{"compound": "tetragonal Sc4Ru3Si", "space_group": "P4/mmm", "method": "SevenNet-l3i5 (machine-learned potential)", "second-order elastic constant C44 [GPa]": 29.85, "Poisson's ratio (Voigt–Reuss–Hill average)": 0.387, "isotropic aggregate VP [km s⁻¹]": 5.228, "vt (polycrystal) [km s⁻¹]": 2.245, "Debye temperature ΘD from the average sound velocity [K]": 295.0}
{"compound": "trigonal AsSeCl", "space_group": "P3m1", "method": "PBEsol+D3", "second-order elastic constant C44 [GPa]": 19.84, "Poisson's ratio (Voigt–Reuss–Hill average)": 0.260}
{"compound": "hexagonal RuZn2Si", "space_group": "P63/mmc", "method": "PET-OMat-S (machine-learned potential)", "second-order elastic constant C44 [GPa]": 64.44, "Poisson's ratio (Voigt–Reuss–Hill average)": 0.327, "isotropic aggregate VP [km s⁻¹]": 5.280, "vt (polycrystal) [km s⁻¹]": 2.679, "Debye temperature ΘD from the average sound velocity [K]": 362.6}
{"compound": "CsCd2BO3Cl2", "space_group": "R32", "method": "r2SCAN meta-GGA", "second-order elastic constant C44 [GPa]": 3.65, "highest Gamma-point phonon wavenumber of the calculated cell [cm-1]": 1223, "Poisson's ratio (Voigt–Reuss–Hill average)": 0.363, "isotropic aggregate VP [km s⁻¹]": 3.262, "vt (polycrystal) [km s⁻¹]": 1.514, "Debye temperature ΘD from the average sound velocity [K]": 169.0}
{"compound": "chalcopyrite ZnSiP2", "space_group": "I-42d", "method": "DFT (PBEsol)", "second-order elastic constant C44 [GPa]": 71.68, "Poisson's ratio (Voigt–Reuss–Hill average)": 0.251, "isotropic aggregate VP [km s⁻¹]": 6.948, "vt (polycrystal) [km s⁻¹]": 4.007, "Debye temperature ΘD from the average sound velocity [K]": 499.0, "experiment": "Debye temperature = 445 K (chalcopyrite, calorimetric, 0 K value, low-temperature specific heat)"}
{"compound": "tetragonal PtAl4Ga", "space_group": "P4/mmm", "method": "MACE-MPA-0 (machine-learned potential)", "second-order elastic constant C44 [GPa]": 54.93, "Poisson's ratio (Voigt–Reuss–Hill average)": 0.300, "isotropic aggregate VP [km s⁻¹]": 5.098, "vt (polycrystal) [km s⁻¹]": 2.724, "Debye temperature ΘD from the average sound velocity [K]": 346.4}
{"compound": "V2IrC", "space_group": "P63/mmc", "method": "PET-OMat-S (machine-learned potential)", "second-order elastic constant C44 [GPa]": 116.9, "Poisson's ratio (Voigt–Reuss–Hill average)": 0.275, "isotropic aggregate VP [km s⁻¹]": 6.399, "vt (polycrystal) [km s⁻¹]": 3.565, "Debye temperature ΘD from the average sound velocity [K]": 522.0}
{"compound": "CoPt2Ni", "space_group": "R-3m", "method": "MACE-MPA-0 (machine-learned potential)", "second-order elastic constant C44 [GPa]": 87.06, "Poisson's ratio (Voigt–Reuss–Hill average)": 0.320, "isotropic aggregate VP [km s⁻¹]": 4.780, "vt (polycrystal) [km s⁻¹]": 2.462, "Debye temperature ΘD from the average sound velocity [K]": 343.1}
{"compound": "hexagonal SrRhAs", "space_group": "P63/mmc", "method": "PET-OMat-S (machine-learned potential)", "second-order elastic constant C44 [GPa]": 24.43, "Poisson's ratio (Voigt–Reuss–Hill average)": 0.330, "isotropic aggregate VP [km s⁻¹]": 4.047, "vt (polycrystal) [km s⁻¹]": 2.037, "Debye temperature ΘD from the average sound velocity [K]": 236.4}
{"compound": "hexagonal Ca6NiAs2", "space_group": "P-62m", "method": "PET-OMat-S (machine-learned potential)", "second-order elastic constant C44 [GPa]": 21.74, "Poisson's ratio (Voigt–Reuss–Hill average)": 0.277, "isotropic aggregate VP [km s⁻¹]": 4.549, "vt (polycrystal) [km s⁻¹]": 2.526, "Debye temperature ΘD from the average sound velocity [K]": 279.8}
{"compound": "rhombohedral VCo2Si3", "space_group": "R3m", "method": "PET-OMat-S (machine-learned potential)", "second-order elastic constant C44 [GPa]": 82.28, "Poisson's ratio (Voigt–Reuss–Hill average)": 0.308, "isotropic aggregate VP [km s⁻¹]": 7.068, "vt (polycrystal) [km s⁻¹]": 3.722, "Debye temperature ΘD from the average sound velocity [K]": 526.0}
{"compound": "trigonal Sr2Zn6In", "space_group": "P-3m1", "method": "SevenNet-l3i5 (machine-learned potential)", "second-order elastic constant C44 [GPa]": 17.12, "Poisson's ratio (Voigt–Reuss–Hill average)": 0.382, "isotropic aggregate VP [km s⁻¹]": 3.063, "vt (polycrystal) [km s⁻¹]": 1.338, "Debye temperature ΘD from the average sound velocity [K]": 160.5}